First-principles data

ωB97X-D3(BJ) run on gaseous SiH3(hfac), name: (hexafluoroacetylacetonato)silane finished: maximum bond angle θ(H-Si-O) = 178 °, O-Si-O bond angle = 75 °